First-principles data

When an O atom (bonded to 3 Ga at 1.89 to 1.90 Å) in amorphous In-Ga mixed oxide with a molar In-to-Ga ratio of 1:2 (quenched structure 6, no defects) is calculated with LAK on r²SCAN geometries (remark: such values missed their lab check; a learned potential made the glass), the nuclear quadrupole coupling constant C_Q of ¹⁷O is 5.51 MHz.

When interstitial O near the interface of amorphous HfO2 on monolayer MoS2 (5.5 Å into the amorphous HfO2 from interface 1, bonded to 1 Hf + 1 O at charge +1, bonded to 3 Hf at charge -2) is calculated with TASK (remark: one site in one model; the glass itself may hold the carrier; includes a wider rearrangement of the stack; the defect moves or rebonds away from this site; its depth differs with its charge; the same calculation in HSE06 missed its lab check), the 0/-2 transition energy above the valence-band top of single-layer MoS2 is 0.69 eV.

When an O vacancy near the interface of SiO2 on the polar faces of Al0.25Ga0.75N (5.9 Å into the amorphous SiO2 from interface 1, the metal face, (0001), of Al0.25Ga0.75N against SiO2, total charge 0, reaction: among the atoms of Si-Si + H2, a step that breaks H-H and forms Si-H and Si-H) is calculated with r²SCAN+rVV10 (remark: one path at one site in one model; may include a change elsewhere in the stack; not checked against measurements), the final-state energy relative to the isolated neutral site and gas-phase H2 is -2.73 eV.

When antisite disorder in CoAl (space group Pm-3m) (long-range order parameter 0.00, where 1 is ordered and 0 random, begun with parallel moments, atoms at rest, averaged over directions) is calculated with LDA + Kubo-Greenwood on PBEsol geometries (remark: not checked against measurements; the lattice partly rebuilt itself on relaxing; a cell changed shape, which a film might not allow), the residual resistivity ρ_↑ of the spin channel parallel to the initial magnetic moments is 260 μΩ·cm and the spin-resolved residual resistivity for spin opposite to the starting magnetization is 370 μΩ·cm.

When a complex of S substituting for O and Zr substituting for Si in low quartz (SiO2) (energetically preferred configuration in each charge state) is calculated with HSE06 (remark: not checked against measurements), the relaxation volume in charge state 0 is 45.3 Å³, the slope of the defect formation energy versus biaxial strain in the (001) plane (tensile positive) for charge state 0 is -173 meV/%, the minimum ∂E_form/∂ε over orientations, uniaxial tension along [100] with lateral relaxation, charge state 0 is -121 meV/% and the strain sensitivity of the defect formation energy under [100] uniaxial tensile stress, signed maximum over orientations (q = 0) is -13 meV/%.

We ran HSE06 on Ni diffusing interstitially in Si2N2O (space group No. 36) (path: the lowest for long-range travel along one line, charge +1) (remark: a rival form or path lies close; the supercell may bias an open shell's anisotropy; not checked against measurements) and found that its slope of migration energy vs. tensile biaxial strain in the (001) plane is -50 meV/% and its strain derivative of the migration barrier for uniaxial stress along [100] (tensile strain positive) is 9 meV/%.

When F at a vacancy of Ni near Ni on Al's site in Ni2Al3 (space group No. 164) (single substitution at one Al site, Wyckoff 2d) is calculated with r2SCAN (remark: another form has nearly the same energy), the ΔV_rel, 180-site supercell is 1.3 Å³, the d_min(defect–Al) is 1.77 Å and the Q_Bader(F), defect atom is -1.04 e.

We ran ωB97X-D3(BJ) on gaseous Ir(C2H5)(acac)(cod)I (acac: acetylacetonate, cod: 1,5-cyclooctadiene) and found that its dipole moment is 5.56 D.

When a complex of P substituting for Si and S substituting for C in 4H-SiC (energetically preferred configuration in each charge state) is calculated with DD-r²SCAN (remark: the pair may not be bound; not checked against measurements), the lowest principal value of the elastic dipole tensor for q = +3, E_F = E_VBM (positive = expansive) is 2.1 eV, the intermediate principal component of the defect elastic dipole in charge state +3, Fermi energy at the valence-band maximum, positive for a defect that expands the host is 15.3 eV and the highest elastic dipole principal value for the defect with charge +3, Fermi level at the top of the valence band (expansion positive) is 16.8 eV.

We ran rev-vdW-DF2 on the band of the O-H stretch of hydrogen-bonded OH bonded to Ga and Hf (one mode per cell) at the reacting site after the step O-H* + GaEt3 → O-GaEt2* + C2H6 on hydroxylated monoclinic HfO2(-111), with 2.3 terminal OH and 2.3 bridging OH per nm² (1.3 nm² cell) (remark: not checked against measurements; the product may have lower forms) and found that its IR intensity per cell with the field normal to the surface is 0.0 km/mol.

When a complex of a substitutional Au dopant and a substitutional In dopant in Si (q = -1, S = 1/2, approximate Cs symmetry) is calculated with HSE06, the total gold spin population is 0.17 electrons, the total indium spin population is 0.01 electrons and the total silicon spin population is 0.82 electrons.

When substitutional C at the O site with added H near the interface between amorphous Al2O3 and bixbyite In2O3(001) (6.2 Å from interface 1, on the bixbyite In2O3 side) is calculated with HSE06 (remark: one site in one model; includes a wider rearrangement of the stack; an unsure charge correction; its depth differs with its charge; the passivant doesn't stay bonded at the defect; not checked against measurements), the binding energy relative to an isolated H atom (positive when bound) with the Fermi level at the valence band maximum of bixbyite In2O3 is 4.02 eV and the H removal energy referenced to the free atom at E_F = (E_c + E_v)/2 of bixbyite In2O3 (positive if bound) is 2.72 eV.

When the reaction O-H* + ZnMe2 → O-ZnMe* + CH4 (first ligand exchange) on amorphous InGaZnO4 with 6.9 OH per nm² (1.16 nm² cell) is calculated with r²SCAN+rVV10 (remark: one patch of a glass that a learned potential made), the saddle-point distance R(H···C) of the bond formed in the reaction is 1.33 Å, the saddle-point distance R(Zn···O) of the bond formed in the reaction is 2.86 Å, the TS bond length of the scissile O-H bond is 1.33 Å, the TS bond length of the scissile Zn-C bond is 2.12 Å and the lower limit on ν_i of the TS imaginary mode is 1037 1/cm.

When a complex of Ga substituting for Al and an O interstitial in alpha-Al2O3 (charge -1, spin 1/2, about C1 symmetry, nucleus: O with 4 Al at 1.83 to 1.99 Å, 2.18 Å from the atom with the most spin) is calculated with DD-PBE0 on HSE06 geometries (remark: this charge is never the stable one), the ¹⁷O isotropic hyperfine coupling constant is -27.1 MHz, the ¹⁷O anisotropic HFCC A_aniso (A∥ = A_iso + 2A_aniso) is -6.72 MHz, the electric quadrupole interaction constant eQV_zz/h of O-17 is 2.14 MHz and the integrated spin magnetization in the atom's Voronoi volume is 0.036 electrons.

We ran rev-vdW-DF2 on Ni(CH3CH(CH3)NC(CH3)NC(CH3)CH3) adsorbed at the (100) face of NiAl with Al termination and found that its Ni–N bond length in the adsorbate is 1.89 Å.

When a parallel bilayer of CdI2-type ZnBr2 on HfSe2 midway between AbC AbC and AbC BcA stacking (registry given bottom first, anions in caps, strained to a shared lattice constant a) is calculated with r²SCAN+rVV10 (remark: not checked against measurements), the relative stacking energy (AbC AbC taken as zero) is 16.19 meV per unit cell, the van der Waals gap (distance between facing atomic planes) is 3.343 Å and the potential step (top vacuum minus bottom vacuum) is 75.3 mV.

We ran r²SCAN+rVV10 on an N atom (bonded to 2 C and Hf) of intact adsorbed Hf(NMe2)4 on (0001) face of AlN with three quarters of its outermost aluminum atoms bound to OH and the remainder to H2O (surface coverage 1.00 nm⁻²) (remark: the slab has an unscreened polarization field; the surface is metastable, as it has a lower form; at best metastable, as a reacted form is lower) and found that its shortest N–C bond length is 1.44 Å, its longest N–C bond is 1.45 Å, its N–Hf bond length is 2.06 Å and its height above the topmost non-hydrogen atom of the adsorbate-free surface is 4.5 Å.

We ran r2SCAN on a Ga atom (bonded to 4 O; 2.96 Å from the defect) at interstitial H (charge -1; as a hydroxyl; nearest metals In at 2.6 Å, Ga at 2.8 Å, In at 2.9 Å, Ga at 3.0 Å and In at 3.1 Å) in amorphous multicomponent oxide with In, Ga and Zn cations in a mole ratio of 2:3:1 (remark: such values missed their lab check; a learned potential made the glass; metals trap two of the electrons, and in HSE06 such forms are almost never as stable as charge +1; includes a lasting rearrangement of the glass) and found that its ⁷¹Ga QCC (C_Q) is 19.5 MHz and its quadrupole asymmetry parameter η is 0.50.

When an O atom (bonded to 2 In and 1 Ga; 3.99 Å from the defect) at interstitial H (charge +1; as a hydroxyl; nearest metals Ga at 2.4 Å, In at 2.6 Å, Ga at 2.7 Å, Ga at 2.7 Å and In at 3.2 Å) in amorphous In-Ga-Zn oxide (In:Ga:Zn = 3:2:1) is calculated with LAK on r²SCAN geometries (remark: such values missed their lab check; a learned potential made the glass; the sign means little, as η is near 1), the nuclear quadrupole coupling constant C_Q of ¹⁷O is 4.76 MHz.

We ran r2SCAN on a complex of Cl substituting for O and Y substituting for Zr in baddeleyite (ZrO2) (energetically preferred configuration in each charge state) (remark: not checked against measurements) and found that its P_min (q = 0), lowest principal value of the elastic dipole tensor P_ij (P > 0 for expansion) is 2.8 eV, its middle principal value of the elastic dipole tensor P_ij at q = 0 (positive = expands the crystal) is 12.3 eV and its elastic dipole tensor, max. principal value (q = 0, > 0 for expansion) is 28.5 eV.

When 2H-WSe2 (P63/mmc) with O on 2.08% of the Se sites (6.7×10²⁰ cm⁻³) (bulk layered crystal, periodic array of neutral dopants, at the undoped r2SCAN+rVV10 lattice, no spin-orbit coupling) is calculated with r²SCAN on r²SCAN+rVV10 geometries (remark: not checked against measurements), the Ω_cell × rms electron–dopant matrix element M_kk′ for k and k′ 0.64 Å⁻¹ apart at 0.01 eV from the band edge is 25 eV Å³.

We ran ωB97M-V//ωB97X-D3(BJ) on gaseous MoCl5(hmds) (name: (bis(trimethylsilyl)amido)pentachloromolybdenum) and found that its energy of the relaxed anion relative to the anion at the neutral geometry is -0.57 eV.

When an adatom of Sn on free-standing monolayer 1T-PtSe2 is calculated with HSE06 (remark: a charge is only barely stable), the lowest-energy charge state for a mid-gap Fermi level is 0.00 e, the maximum stable charge state is 2 e and the stable charge state, min. is -1 e.

We ran r2SCAN on S on Al's site near Al on Ru's site in RuAl (space group No. 221) and found that its ΔV_rel, 216-site supercell is 1.3 Å³, its d_min(defect–Ru) is 2.28 Å and its Q_Bader(S), defect atom is -0.65 e.